[r²SCAN+rVV10] C₂₀H₂₀CoN₂O₈ (P1̄): elastic constant C24 = 0.8 GPa, elastic constant C25 = -0.9 GPa, elastic constant C26 = -1.1 GPa, elastic constant C34 = 31.5 GPa, elastic constant C35 = -9.5 GPa, elastic constant C36 = -3.7 GPa
[r²SCAN with spin–orbit coupling] Rb₃SrMg₂Cl₉ (P3̄m1): depth of the split-off band below the valence-band maximum = 0.065 eV, spin-splitting energy ΔE (VB) = 0.00 meV, linear spin-splitting coefficient for holes = 0.00 eV Å, spin splitting Δ_CB = 0.00 meV, linear spin-splitting coefficient of the conduction band = 0.00 eV Å
[r2SCAN meta-GGA] Hf₃Pd₂Cu (P4/mmm): width of the hyperbolic region = 0.00 eV, ⟨ε_2^inter⟩ (800–2500 nm) = 49
[r2SCAN meta-GGA] CrVS3 (R-3): ΔE_f = -1.1 eV/atom
[r2SCAN meta-GGA] ZrTa₅Nb₄ (P4/mmm): Fermi-level density of states g(E_F) in the presence of SOC = 1.30 per eV per atom, cohesive energy with SOC = 6.81 eV/atom
[r2SCAN meta-GGA] Ti₂Nb₃Si₄ (P2₁/c): imaginary part of the interband dielectric function at 3 eV = 14, imaginary part of the interband dielectric function at 5 eV = 11
[r2SCAN meta-GGA] La₂Zn₇Al (P4̄m2): shear modulus μ = 39.5 GPa, Young's modulus (Y) = 101 GPa, Poisson's ratio ν = 0.28, density = 6.50 g/cm³, bulk modulus (K) = 76.6 GPa, elastic anisotropy (universal index) = 0.79
[r2SCAN meta-GGA] Li₃Pd₃Zn₂ (R3m): V/N = 14 Å3/atom